At the PBEsol level, Te (Pm-3m) shows a DOS near E<sub>F</sub> (about ±0.2 eV) of 0.547 states/eV per atom and a ⟨v<sub>F</sub>⟩ of 16.11 10⁵ m/s.

At the PBE+U level, Ca<sub>3</sub>ScCrO<sub>6</sub> (R-3c) shows a unit-cell edge length a of 9.333 Å and a lattice constant c of 10.82 Å.

According to LAK, WTiO4 (Cmmm) (+3% uniaxial strain along [001]) has a calculated band-gap energy of 0.00 eV.

At the PBEsol level, a freestanding sheet of tungsten telluride (+2% uniaxial strain in its plane, at right angles to a shortest lattice vector) shows an in-plane lateral strain of -0.910 %.

At the PBE level, Ti (Fm-3m) shows a K<sub>0</sub> of 107 GPa. As measured, Ti (P63/mmc) has a bulk modulus of 105.1 GPa (isothermal).

At the PET-OMAD-S (machine-learned potential) level, strontium disilicide (P6/mmm) shows a Voigt–Reuss–Hill shear modulus of 15.93 GPa, a Young's modulus (Voigt–Reuss–Hill average) of 43.33 GPa, an elastic stiffness constant C<sub>11</sub> of 78.43 GPa, an elastic stiffness constant C<sub>12</sub> of 72.72 GPa, an elastic stiffness constant C<sub>13</sub> of 19.64 GPa and an elastic stiffness constant C<sub>33</sub> of 89.23 GPa.

At the PBE level, ZrTiH<sub>2</sub> (Pm) (+1.5% biaxial strain in the (001) plane, other dimensions held) shows a mean distance to the closest neighbouring atom of 1.943 Å, a min. Zr–1NN distance of 2.030 Å and a longest Zr–X distance (X = first-shell neighbor) of 2.058 Å.

At the r2SCAN level, Sn<sub>2</sub>Si<sub>4</sub>CGe<sub>5</sub> (Cm) (at 4 GPa) shows a unit-cell edge length a of 20.24 Å, a length of lattice vector b of 3.816 Å, a lattice constant c of 6.745 Å, a ρ of 4.900 g/cm^3, a mean distance to the closest neighbouring atom of 2.281 Å and a min. Sn–1NN distance of 2.220 Å.